Simulation summary

Calculations on Fm3̄m Rh(111) on top of Pnma YAlO₃(110), lattice match 3 with r2SCAN+rVV10 yield a d_min (film–substrate) of 2.05 Å and an interfacial dipole shift of 0.968 eV.
With r2SCAN+rVV10, we obtain for Fm3̄m NiSi₂(111) on top of Fd3̄m LiGa(111) a W_sep of 1.44 J m⁻², a d_min (film–substrate) of 2.50 Å and a work function of NiSi₂ minus that of LiGa of 1.43 eV.
Calculations on Pm-3m Ti3AlN(111) on Fm-3m PrH2(111) with r2SCAN+rVV10 yield a W_sep of 2.21 J m⁻², a d_min (film–substrate) of 1.97 Å and a work function of Ti₃AlN minus that of PrH₂ of 1.76 eV.
With r2SCAN+rVV10, we obtain for P6₃/mmc YSF(101̄0) on top of Pm3̄m BaSnO₃(100) a W_sep of 0.725 J m⁻², a d_min (film–substrate) of 2.19 Å and an interfacial dipole shift of -0.190 eV.
Calculations on I4₁/amd Sn(100) on top of Im3̄m W(110) with r2SCAN+rVV10 yield a W_sep of 3.22 J m⁻², a d_min (film–substrate) of 2.81 Å and a work function of Sn minus that of W of -0.833 eV.
Calculations on polar orthorhombic hafnia-structured HfO₂(100) with an Au(111) overlayer with r2SCAN+rVV10 with HSE06 band edges yield a ΦBn of 2.28 eV. In experiments on Au on HfO2, the Schottky barrier for electrons is 3.7 eV (ALD film on (100) Si, internal photoemission).
With r2SCAN+rVV10, we obtain for Pnma Pt₂Ge₃(100) on top of F4̄3m DyNiSb(110) (remark: this method failed a lab check: work of separation) a W_sep of 2.58 J m⁻².
With r2SCAN+rVV10, we obtain for Pm3̄m Ni₃Si(110) on top of Fm3̄m ZrO₂(110) a d_min (film–substrate) of 1.90 Å and an interfacial dipole shift of 1.01 eV.
With r2SCAN+rVV10, we obtain for P6₃/mmc Ti₃AlC₂(0001) on top of Pnma YAlO₃(001), lattice match 2 (remark: this method failed a lab check: work of separation) a W_sep of 2.70 J m⁻².
Calculations on R3̄m RbLuO₂(101̄4) on top of P2₁/c La₂SiO₅(100) with r2SCAN+rVV10 yield a W_sep of 1.28 J m⁻², a d_min (film–substrate) of 2.42 Å and an interfacial dipole shift of -0.679 eV.
With r2SCAN+rVV10, we obtain for C2/c SrGa4O7(100) on P3121 Te(10-10) a W_sep of 0.611 J m⁻², a d_min (film–substrate) of 2.64 Å and an interfacial dipole shift of 0.722 eV.
Calculations on a BiOCl/ZnPS₃ van der Waals heterostructure with r2SCAN+rVV10 with HSE06 band edges (remark: this method failed a lab check: barrier for holes) yield a valence band lineup (ZnPS₃ measured from BiOCl) of 1.42 eV.
With r2SCAN+rVV10, we obtain for Fm3̄m Au(111) on top of Fd3̄m PrMg₂(111) a W_sep of 2.94 J m⁻², a d_min (film–substrate) of 2.66 Å and a work function of Au minus that of PrMg₂ of 1.98 eV.
With r2SCAN+rVV10, we obtain for Im3̄m Na(100) on top of P4/mcc TaTe₄(100), lattice match 2 a W_sep of 1.16 J m⁻², a d_min (film–substrate) of 2.98 Å and a work function of Na minus that of TaTe₄ of -2.17 eV.
With r2SCAN+rVV10, we obtain for Cmcm V₂B₃(010) on top of P6₃/mmc Ru(101̄0) a W_sep of 5.55 J m⁻², a d_min (film–substrate) of 2.19 Å and a work function of V₂B₃ minus that of Ru of -0.561 eV.
Calculations on Ir₃Zr in contact with HfO₂ with r²SCAN (remark: a learned potential made the glass) yield a vacuum work function of the electrode cleaved from the insulator of 3.87 eV and an unrelaxed W_sep of 3.15 J m⁻².
With r2SCAN+rVV10 with HSE06 band edges, we obtain for a Fm3̄m Au(111)/F4̄3m ErNiSb(110) stack (remark: this method failed a lab check: a barrier's change between two metals on one substrate; 4f levels left out) a ΦBn of 0.214 eV and a ΦBp of 0.183 eV.
Calculations on F4̄3m GaP(110) on top of Pn3̄m Cu₂O(110) with r2SCAN+rVV10 yield a W_sep of 1.06 J m⁻² and a d_min (film–substrate) of 2.15 Å.
Calculations on an Im3̄m Ta(110)/P2₁2₁2₁ BaSiO₃(001) stack with r2SCAN+rVV10 with HSE06 band edges (remark: this method failed a lab check: a barrier's change between two metals on one substrate) yield a ΦBn of 1.31 eV and a ΦBp of 5.15 eV.
With r2SCAN+rVV10 with HSE06 band edges, we obtain for MoSi2N4 on PbFI (remark: this method failed a lab check: barrier for holes) a valence band lineup (PbFI measured from MoSi₂N₄) of -0.989 eV.
With r2SCAN+rVV10, we obtain for P6₃/mmc Hf(101̄1) on top of P4̄m2 AlGaAs₂(100) [zincblende (110)] (remark: this method failed a lab check: work of separation) a W_sep of 2.58 J m⁻².
With r2SCAN+rVV10 with HSE06 band edges, we obtain for Fm-3m Pt(111) on Pnma Sr3SiO(100) (remark: this method failed a lab check: a barrier's change between two metals on one substrate) a ΦBn of 0.771 eV and a ΦBp of -0.0882 eV.
With r2SCAN+rVV10, we obtain for F4̄3m LiZnN(100) on top of P6₃mc CdS(112̄0) a W_sep of 0.865 J m⁻², a d_min (film–substrate) of 2.14 Å and an interfacial dipole shift of -1.23 eV.
Calculations on a (110)-oriented Al₇Cu₁₆Zr₆ surface (space group Fm3̄m) with r²SCAN yield a surface formation energy of 1.9 J m⁻².
With r2SCAN+rVV10 with HSE06 band edges, we obtain for Fm3̄m K₂Te(111) on top of I4̄2d CuInS₂(103), lattice match 2 a valence band lineup (K₂Te measured from CuInS₂) of 0.381 eV and a conduction band lineup (K₂Te measured from CuInS₂) of 1.97 eV.
With r²SCAN, we obtain for amorphous Tm0.7Ta0.3O1.8 on GaN (remark: a learned potential made the glass) a mass density of the insulator of 8.70 g cm⁻³ and an insulator ε∞ of 3.88.
Calculations on P4/nmm PrOCl(001) on top of I4̄2d CuInSe₂(110) with r2SCAN+rVV10 with HSE06 band edges (remark: 4f levels left out) yield a valence band lineup (PrOCl measured from CuInSe₂) of -2.58 eV and a conduction band lineup (PrOCl measured from CuInSe₂) of 2.57 eV.
Calculations on R-3m RbDyO2(0001) on R-3m Al4C3(0001) with r2SCAN+rVV10 yield a W_sep of 0.231 J m⁻², a d_min (film–substrate) of 3.76 Å and an interfacial dipole shift of -0.968 eV.
With r2SCAN+rVV10, we obtain for Fd3̄m Mg₂GeO₄(110) on top of Fd3̄m MgAl₂O₄(110) a W_sep of 4.60 J m⁻², a d_min (film–substrate) of 1.76 Å and an interfacial dipole shift of 0.423 eV.
Calculations on P4mm BaTiO₃(110) on top of I4/mmm Ba₂ZrO₄(001) with r2SCAN+rVV10 with HSE06 band edges yield a valence band lineup (BaTiO₃ measured from Ba₂ZrO₄) of -1.02 eV and a conduction band lineup (BaTiO₃ measured from Ba₂ZrO₄) of -2.34 eV.
With r²SCAN, we obtain for As in Cu at 700 K a free energy of solute segregation to grain boundaries of -0.600 eV, an E_seg,min of -0.862 eV and a volume change per solute atom of 5.12 Å3.
With r2SCAN+rVV10, we obtain for P-4m2 AlInP2(100) [zincblende (110)] on Pbam Ca2SnO4(101) a W_sep of 1.35 J m⁻², a d_min (film–substrate) of 1.74 Å and an interfacial dipole shift of 1.94 eV.